orthorhombic MoO<sub>3</sub>(100)/cubic GeTe(100) stack by r²SCAN+rVV10 with HSE06 band edges => hole barrier from MoO<sub>3</sub> into GeTe -2.93 eV, electron barrier from GeTe into MoO<sub>3</sub> -0.00858 eV
orthorhombic Ag<sub>2</sub>GeS<sub>3</sub>(100)/tetragonal BPO<sub>4</sub>(100) stack by r²SCAN+rVV10 with HSE06 band edges => hole barrier from Ag<sub>2</sub>GeS<sub>3</sub> into BPO<sub>4</sub> 5.90 eV, electron barrier from BPO<sub>4</sub> into Ag<sub>2</sub>GeS<sub>3</sub> -2.12 eV
cubic GaN(110)/orthorhombic YF<sub>3</sub>(010) stack by r²SCAN+rVV10 with HSE06 band edges => hole barrier from GaN into YF<sub>3</sub> 4.59 eV, electron barrier from YF<sub>3</sub> into GaN -2.72 eV
cubic CdSe(110)/tetragonal CuGaSe<sub>2</sub>(101) stack by r²SCAN+rVV10 with HSE06 band edges => hole barrier from CdSe into CuGaSe<sub>2</sub> -0.610 eV, electron barrier from CuGaSe<sub>2</sub> into CdSe -0.583 eV
cubic ZrO<sub>2</sub>(110)/orthorhombic BaPbO<sub>3</sub>(121) stack by r²SCAN+rVV10 with HSE06 band edges => hole barrier from ZrO<sub>2</sub> into BaPbO<sub>3</sub> -0.117 eV, electron barrier from BaPbO<sub>3</sub> into ZrO<sub>2</sub> 4.36 eV
Fm-3m Cs2TeBr6(100) on P4/nmm Ba2OTe(001) by r²SCAN+rVV10 with HSE06 band edges => hole barrier from Cs<sub>2</sub>TeBr<sub>6</sub> into Ba<sub>2</sub>OTe -1.50 eV, electron barrier from Ba<sub>2</sub>OTe into Cs<sub>2</sub>TeBr<sub>6</sub> -1.48 eV
rhombohedral KPrTe<sub>2</sub>(0001)/cubic GaAs(111)A stack, fit 3 by r²SCAN+rVV10 with HSE06 band edges (remark: 4f levels left out) => hole barrier from KPrTe<sub>2</sub> into GaAs 1.07 eV, electron barrier from GaAs into KPrTe<sub>2</sub> 1.37 eV
hexagonal LaSeF(10-10)/orthorhombic LaYO<sub>3</sub>(001) stack by r²SCAN+rVV10 with HSE06 band edges => hole barrier from LaSeF into LaYO<sub>3</sub> 0.448 eV, electron barrier from LaYO<sub>3</sub> into LaSeF -3.46 eV
orthorhombic BaPdS<sub>2</sub>(110)/trigonal MgI<sub>2</sub>(0001) stack by r²SCAN+rVV10 with HSE06 band edges => hole barrier from BaPdS<sub>2</sub> into MgI<sub>2</sub> 2.70 eV, electron barrier from MgI<sub>2</sub> into BaPdS<sub>2</sub> -0.235 eV
PbFCl-type CaHBr(001)/perovskite GdGaO<sub>3</sub>(001) stack by r²SCAN+rVV10 with HSE06 band edges (remark: 4f levels left out) => hole barrier from CaHBr into GdGaO<sub>3</sub> -0.398 eV, electron barrier from GdGaO<sub>3</sub> into CaHBr -1.07 eV
trigonal MgI<sub>2</sub>(0001)/cubic Ge(111) stack by r²SCAN+rVV10 with HSE06 band edges => hole barrier from MgI<sub>2</sub> into Ge -2.10 eV, electron barrier from Ge into MgI<sub>2</sub> 1.36 eV
orthorhombic AlInN<sub>2</sub>(110) [wurtzite (10-10)]/rhombohedral NaLuS<sub>2</sub>(0001) stack, fit 2 by r²SCAN+rVV10 with HSE06 band edges => hole barrier from AlInN<sub>2</sub> into NaLuS<sub>2</sub> -0.495 eV, electron barrier from NaLuS<sub>2</sub> into AlInN<sub>2</sub> -1.23 eV